Computed values

DD-r2SCAN predicts that substitutional lanthanum on the hafnium site in m-HfO2 (μ_tot(q = 0) = 1 μB, μ_tot(q = -1) = 0 μB) (remark: from an extrapolated curve; such values missed their lab check) has a relaxation energy in charge state 0, from the equilibrium geometry of charge state -1 of 1.22 eV and a SHR in charge state 0, from the geometry of charge state -1 of 39. DD-r2SCAN predicts that interstitial Ag in alpha-quartz SiO2 (P3221) (net spin 1 μB at charge +2 and 0 μB at charge +1) (remark: such values missed their lab check) has a relaxation energy in charge state +2, from the equilibrium geometry of charge state +1 of 1.31 eV, a SHR in charge state +2, from the geometry of charge state +1 of 31, a 1D effective phonon energy ħΩ, charge +2, +2/+1 CCD of 35 meV, a relaxation energy in charge state +1, from the equilibrium geometry of charge state +2 of 1.33 eV, a SHR in charge state +1, from the geometry of charge state +2 of 35 and a 1D effective phonon energy ħΩ, charge +1, +2/+1 CCD of 31 meV. DD-r2SCAN gives substitutional yttrium on the silicon site in beta-Si3N4 (total magnetic moment 1 μB for q = -2 and 0 μB for q = -3, metastable configuration at q = -2) (remark: one charge is never the lowest (negative U); such values missed their lab check) a relaxation energy in charge state -2, from the equilibrium geometry of charge state -3 of 2.01 eV, a SHR in charge state -2, from the geometry of charge state -3 of 45, a 1D effective phonon energy ħΩ, charge -2, -2/-3 CCD of 42 meV, a relaxation energy in charge state -3, from the equilibrium geometry of charge state -2 of 1.82 eV, a SHR in charge state -3, from the geometry of charge state -2 of 44 and a 1D effective phonon energy ħΩ, charge -3, -2/-3 CCD of 39 meV.